Q: What does DFT-r2SCAN give for GaZn₈ (I4/mmm)?
A: The real part of the dielectric constant at a wavelength of 633 nm is -36 and the imaginary part of the dielectric function at 633 nm is 5.7.

Task: estimate the DFT-r2SCAN result for B2 RuV.
Answer: real part of the dielectric constant at a wavelength of 633 nm 7.6 and imaginary part of the dielectric function at 633 nm 33

Task: estimate the DFT-r2SCAN result for CuPtZn₂ (I4/mmm).
Answer: real part of the dielectric constant at a wavelength of 633 nm -13 and imaginary part of the dielectric function at 633 nm 9.8

Q: What does r²SCAN+rVV10 give for Ge₂SbTe₄ (C2/m)?
A: The real part of the dielectric constant at a wavelength of 633 nm is 11 and the imaginary part of the dielectric function at 633 nm is 30.